Calculated properties

Hf3O8Rb2 (No. 2) by HSE -> average volume per atom 17 A^3/atom